Computed values

We ran LAK on Pb2Si4C5Ge [Cm] and found that its density of states within about 0.4 eV of the Fermi energy is 0.056 states/eV per atom.
We ran DFT-PBEsol on Si5C [P-6m2] and found that its density of states within about 0.4 eV of the Fermi energy is 0.163 states/eV per atom.
When NiPtCoFe [R3m] is calculated with revPBE, the density of states within about 0.4 eV of the Fermi energy is 1.075 states/eV per atom, the spin polarization near the Fermi level is -68.50 % and the maximum local spin moment is 2.850 μ_B.
When a neutral Si-on-C antisite (site 5 of 5) in TaSi4C5 [R3m] (40-atom cell) is calculated with DFT-PBEsol, the density of states within about 0.4 eV of the Fermi energy is 0.250 states/eV per atom.
We ran DFT-PBE on a neutral Ni vacancy defect (next to 2 Co, 8 Fe and 2 Ni) in Ni3CoFe4 [Cmmm] (32-atom simulation cell) and found that its density of states within about 0.4 eV of the Fermi energy is 0.946 states/eV per atom, its spin polarization near the Fermi level is -45.23 %, its net spin magnetisation per cell is 55.31 μ_B and its maximum local spin moment is 2.703 μ_B.
We ran DFT-r2SCAN on a substitutional Si impurity at the Ge site in C38-type manganese aluminum germanide (x_Si = 12.5%) and found that its density of states within about 0.4 eV of the Fermi energy is 0.344 states/eV per atom, its spin polarization near the Fermi level is 30.80 %, its net spin magnetisation per cell is 18.86 μ_B and its maximum local spin moment is 2.614 μ_B.
We ran PBE+D3(BJ) on a substitutional Nb impurity at the Pt site in 1T-platinum(IV) selenide (biaxial ε∥ = +2.4% on (0001), doping level 1/9) and found that its density of states within about 0.4 eV of the Fermi energy is 0.340 states/eV per atom.
When Ti3Mo3Ga4 [Amm2] is calculated with LAK, the density of states within about 0.4 eV of the Fermi energy is 0.410 states/eV per atom.
When In2Ni4Zr2CdAl [Amm2] is calculated with DFT-PBE (remark: doubtful: the average over energy may be far from the value at the Fermi level itself, and can even change the other way), the density of states within about 0.4 eV of the Fermi energy is 0.599 states/eV per atom.
When IrCoSi4 [R-3m] is calculated with DFT-PBE, the density of states within about 0.4 eV of the Fermi energy is 0.340 states/eV per atom.
When Zn2Ba [Imma] is calculated with DFT-PBE, the density of states within about 0.4 eV of the Fermi energy is 0.698 states/eV per atom.
When Cu2ScN2I [P-6m2] is calculated with DFT (LDA), the density of states within about 0.4 eV of the Fermi energy is 0.742 states/eV per atom.
When TaMoN2 [P-6] is calculated with DFT (LDA), the density of states within about 0.4 eV of the Fermi energy is 0.490 states/eV per atom.
When a substitutional Cl impurity at the N site (next to 6 Ti) in CrTi3N4 [Pm-3m] (x_Cl = 12.5%) is calculated with DFT-r2SCAN, the density of states within about 0.4 eV of the Fermi energy is 0.280 states/eV per atom, the spin polarization near the Fermi level is -5.76 %, the net spin magnetisation per cell is 5.766 μ_B and the maximum local spin moment is 2.985 μ_B.
We ran DFT-PBEsol on NbVC2 [C2/m] and found that its density of states within about 0.4 eV of the Fermi energy is 0.458 states/eV per atom.
We ran rev-vdW-DF2 on WTa2Al9 [Fmmm] and found that its density of states within about 0.4 eV of the Fermi energy is 0.278 states/eV per atom.
We ran DFT-r2SCAN on lanthanum copper oxide (La2CuO4) [Fmmm] and found that its density of states within about 0.4 eV of the Fermi energy is 0.128 states/eV per atom.
We ran DFT-r2SCAN on GaNiPdAs [Pmn21] and found that its density of states within about 0.4 eV of the Fermi energy is 0.332 states/eV per atom.
We ran PW91 on CsBiO3 [Pm-3m] and found that its density of states within about 0.4 eV of the Fermi energy is 0.449 states/eV per atom.
We ran DFT-r2SCAN on a neutral O interstitial in HfN [P63/mmc] (36-atom cell) (remark: doubtful: the average over energy may be far from the value at the Fermi level itself, and can even change the other way) and found that its density of states within about 0.4 eV of the Fermi energy is 0.220 states/eV per atom.
When a substitutional As impurity at the Si site in ε-FeSi-type nickel monosilicide (substitution level 1/16) is calculated with DFT-PBEsol, the density of states within about 0.4 eV of the Fermi energy is 0.363 states/eV per atom.
We ran revPBE on a nanosheet of molybdenum(IV) telluride (MoTe2) and found that its density of states within about 0.4 eV of the Fermi energy is 0.290 states/eV per atom.
When a substitutional Zr impurity at the Ti site in NiTiSi2 [P4/mmm] (substitution level 1/8) is calculated with DFT-PBE, the density of states within about 0.4 eV of the Fermi energy is 0.498 states/eV per atom.
When a neutral Bi antisite on the Si site in BiCa6SiN2 [Fm-3m] (40-atom simulation cell) is calculated with r²SCAN+rVV10, the density of states within about 0.4 eV of the Fermi energy is 0.377 states/eV per atom.